crystal & system & method & remark & average distance from C to its nearest neighbors [angstrom] & magnitude of the C off-centring from the lattice site [angstrom] & mean bond distance between the atom to be replaced and its first neighbours in the perfect host crystal [angstrom] \\
\hline
F-43m phase of BAs with C-for-B substitution at 3.12% of the B positions (doping level 1.1×10²¹ cm⁻³) & periodic array of neutral dopants, at the undoped r2SCAN lattice, site symmetry -43m & DFT (r2SCAN) & not checked against measurements & 2.070 & 0.00 & 2.072 \\